At the r²SCAN+U level, PbFeO(BO3) [#62] shows a Pb 6s electron count per atom (filled states) of 1.8, a centroid of the occupied Pb 6s PDOS (E_VBM = 0) of -5.54 eV, a Pb 6p electron count per atom (filled states) of 1.0, a centroid of the occupied Pb 6p PDOS (E_VBM = 0) of -2.83 eV, a Fe 3d electron count per atom (filled states) of 5.6 and a centroid of the occupied Fe 3d PDOS (E_VBM = 0) of -5.69 eV.
According to r²SCAN, Sn13O10F6 [#15] has a F 2p electron count per atom (filled states) of 5.6 and a centroid of the occupied F 2p PDOS (E_VBM = 0) of -4.23 eV.